Simulation summary

When In5P3AsSb [Cm] is calculated with TASK, the calculated largest gap near EF is 0.844 eV and the calculated energy separation between the highest filled and lowest empty states is 0.844 eV. When the Mn_Ru defect (site 2 of 2) in RuMg3O6 [R-3, #148] (substituted fraction x = 1/4) is calculated with r2SCAN+rVV10, the near-Fermi-level density of states (DOS, window half-width ≈ 0.4 eV) is 0.337 states/eV per atom, the spin polarization near the Fermi level is 83.35 %, the total magnetic moment per cell is 7.001 Bohr magnetons and the largest single-site spin moment (m_max) is 2.507 Bohr magnetons. We ran DSH on MnLiKCl6 [P312, #149] and found that its calculated energy separation between the highest filled and lowest empty states is 3.200 eV and its largest single-site spin moment (m_max) is 3.734 Bohr magnetons. When HfZrSe6 [P-1] is calculated with HSEsol, the calculated band-gap energy is 1.05 eV. When the Ge_Al defect in Rh2O3(II)-type aluminum oxide (substituted fraction x = 1/16) is calculated with BEEF-vdW (remark: doubtful: the cell isn't fully relaxed), the total magnetic moment per cell is 0.998 Bohr magnetons and the largest single-site spin moment (m_max) is 0.340 Bohr magnetons. When CaSr4B3PN5 [P4/mmm, #123] (short dopant–dopant distance) is calculated with GGA-PBEsol, the near-Fermi-level density of states (DOS, window half-width ≈ 0.4 eV) is 0.287 states/eV per atom. We ran GGA-PBEsol on the (100) surface of MnFe2Pt [I4/mmm] (5.4 Å film) (remark: not the ground state) and found that its γ_surf is 2.38 J/m^2. When Pb7S4Se3 [P1, #1] is calculated with HISS+SOC, the calculated largest gap near EF is 0.390 eV and the calculated energy separation between the highest filled and lowest empty states is 0.390 eV. We ran GGA-PBEsol on ZnPdHo2 [P4/mmm, #123] and found that its cell parameter a is 3.508 Å, its lattice parameter c is 6.886 Å, its ρ is 9.830 g/cm3, its average nearest-neighbor distance is 3.007 Å and its smallest interatomic separation is 2.995 Å. When Al substituting for Ga (site 1 of 3) in InGa2As3 [Pmm2] (1 in 8) is calculated with HSE, the calculated largest gap near EF is 0.934 eV and the calculated energy separation between the highest filled and lowest empty states is 0.934 eV. When the Al_Pt defect in PtTe2 (platinum ditelluride) [P-3m1, #164] (substituted fraction x = 1/9) is calculated with GGA-PBEsol (remark: doubtful: it relaxed to a cell whose proportions differ from the given one's by over 8%), the substitution energy E_sub is 0.33 eV. When the (100) face of ordered In0.2Al0.8Sb [I-4m2, #119] (6.6 Å thin film) is calculated with WC (remark: doubtful: it includes the strain energy of another functional's geometry), the γ_surf is 0.65 J/m^2. We ran HSE on the (001) surface of BaAsF [Cmcm] (10.7 Å film) (remark: doubtful: it includes the strain energy of another functional's geometry) and found that its γ_surf is 0.36 J/m^2. When As2Se3 [C2/m] is calculated with r2SCANh, the calculated largest gap near EF is 1.138 eV and the calculated energy separation between the highest filled and lowest empty states is 1.138 eV. In experiments on As2Se3 (amorphous), the optical gap is 1.8 eV (approximate). When Al3W [C2/m, #12] is calculated with GGA-PBEsol, the near-Fermi-level density of states (DOS, window half-width ≈ 0.4 eV) is 0.179 states/eV per atom. When CuRh4Hf5 [P4/mmm, #123] is calculated with vdW-DF3-opt2 (remark: doubtful: it includes the strain energy of another functional's geometry), the formation energy per atom is -0.73 eV per atom. We ran HSE on the (110) face of NiTeO4 [Imma, #74] (8.5 Å thin film) (remark: not the ground state) and found that its ionization potential is 6.95 eV. When CdCu2GeSe2S2 [Fmm2, #42] is calculated with SCAN+rVV10 (remark: doubtful: it includes the strain energy of another functional's geometry), the formation energy per atom is -0.44 eV per atom. When a neutral Mn interstitial in MnAu4Al2 [I4/mmm] (28-atom cell, from the pure elements) is calculated with PET-OMat-S (machine-learned potential), the energy of formation is 0.03 eV. When the (11-20) surface of CsRb4I5 [R-3m] (10.4 Å film) is calculated with r²SCAN, the ionization potential is 5.47 eV. When the Ge_In defect in InBa2SbO6 [Fm-3m, #225] (substituted fraction x = 1/4) is calculated with HSE (remark: doubtful: it includes the strain energy of another functional's geometry), the substitution energy E_sub is 1.60 eV. We ran r²SCAN on a (001) thin film of PtFe2 (~11 Å thick, outermost Fe replaced by Ni) and found that its total magnetic moment per atom is 1.78 μB per atom. We ran PBEsol+SOC on the (010) surface of PrAuAl [Pnma] (4.5 Å film) and found that its calculated band-gap energy is 0.00 eV. When the La_Sc defect in orthorhombic perovskite scandium aluminate (substituted fraction x = 1/8) is calculated with r2SCAN+rVV10, the substitution energy E_sub is 1.37 eV.